In2SnGeGa2Se6 [Amm2], under biaxial strain of +0.75% in the (001) plane by r2SCAN -> calculated band gap 0.00 eV